DFT results

Within HISS, a regular O atom near the interface of amorphous HfO2 on amorphous InGa3Zn2O8 (3.0 Å into the amorphous HfO2 from interface 2, total charge +1, reaction: O-H → H on another O, sought towards the channel's middle) (remark: one path at one site in one model; not checked against measurements) is found to have a forward barrier of 1.52 eV, a reverse barrier of 1.39 eV and a reaction energy (final less initial state) of 0.13 eV.

Within r²SCAN+rVV10, the •Ga≡N3 defect near the interface of SiO2 on polar-face GaN (0.7 Å into the GaN from interface 1, the Ga face, (0001), of GaN against SiO2, total charge 0, reaction: Ga• + H2O → Ga-OH + H) (remark: one path at one site in one model; the released atom ends up bonded, not free; more than one step, with one saddle converged; not checked against measurements) is found to have a forward barrier of 1.68 eV.

regular Si-Si bonding site near the interface of Si(001) with Si4O5N2 (1.0 Å into the Si from interface 1, total charge 0, reaction: Si-Si + H2 → Si-H + H-Si) was studied in HISS (remark: one path at one site in one model; not checked against measurements), where its forward barrier equals 2.34 eV, its reverse barrier equals 1.93 eV and its reaction energy (final less initial state) equals 0.41 eV.

Within HISS, a C dangling bond (backed by three Si) near the interface of SiO2 on 4H-SiC(11-20) (0.8 Å into the 4H-SiC from interface 1, total charge 0, reaction: C• + H2 → C-H + H) (remark: one path at one site in one model; the same calculation in HSE06 missed its lab check) is found to have a forward barrier of 0.44 eV, a reverse barrier of 0.57 eV and a reaction energy (final less initial state) of -0.13 eV.

Within HISS, near-interfacial V_O in an amorphous Al2O3/InGaZn4O7 bilayer, both layers amorphous (0.7 Å into the amorphous Al2O3 from interface 1, total charge +1, reaction: H in the O vacancy → the vacancy + H on a nearby anion) (remark: one path at one site in one model; not checked against measurements) is found to have a forward barrier of 2.03 eV.

Within HISS, an N vacancy near the Si3N4/GaN interface, polar faces of GaN (1.8 Å into the amorphous Si3N4 from interface 2, the N face, (000-1), of GaN against Si3N4, total charge +2, reaction: H in the N vacancy → the vacancy + H on a nearby anion) (remark: one path at one site in one model; not checked against measurements) is found to have a forward barrier of 3.28 eV, a reverse barrier of 1.41 eV and a reaction energy (final less initial state) of 1.87 eV.

a Ge dangling bond with three Ge back-bonds in the near-interface region of Ge(001) covered by GeO2, model 2 (2.3 Å into the Ge from interface 1, total charge 0, reaction: Ge• + H2 → Ge-H + H) was studied in HISS (remark: one path at one site in one model; the released atom ends up bonded, not free; not checked against measurements), where its forward barrier equals 1.22 eV.

near-interface trivalent silicon (two Si back bonds, one O back bond), SiO2 on Si(001) (1.2 Å into the Si from interface 1, total charge 0, reaction: Si• + NH3 → Si-NH2 + H) was studied in LC-ωPBE (remark: one path at one site in one model; the released atom ends up bonded, not free; an end point may not be fully relaxed; more than one step, with one saddle converged; not checked against measurements), where its forward barrier equals 0.41 eV.